| Formula | Case | Functional | Remark | E_vac − EF [eV] |
|---|---|---|---|---|
| TaSnSe4 | nanosheet | LDA | - | 5.51 |
| MoReSe4 | nanosheet, uniaxial strain of +1.6% in the sheet plane, transverse to the shortest primitive vector | PBE | - | 4.39 |
| ordered Zr0.5Ti0.5Te2 | nanosheet, in-plane εxx = εyy = -1.5% | PBEsol | - | 4.85 |
| Au2Se2Te | nanosheet | PBEsol | doubtful | 4.76 |
| NbS2 | nanosheet | PBE | - | 6.10 |
| CuTe | nanosheet | LDA | - | 4.67 |
| SbNbTe4 | nanosheet | PBEsol | doubtful | 4.36 |
| MoReS2Se2 | nanosheet, in-plane εxx = εyy = -1.6% | PBE | - | 4.33 |
| VZrTiS6 | nanosheet | r²SCAN | - | 6.13 |
| Ti2W2MoS10 | nanosheet | PBEsol | - | 6.03 |
| MoReS4 | sheet, +2% biaxial strain in its plane | PBE+SOC | - | 4.45 |
| NbSn3S8 | nanosheet | WC | - | 5.94 |